Computed values

TaNbS4 [P-3m1], 2 + 2 superlattice by HISS -> computed energy gap 0.00 eV
La₂Ni₂SnSiN₂ [P4mm], 1 + 1 superlattice by LDA -> N(E) within ~0.4 eV of EF 0.432 states/eV per atom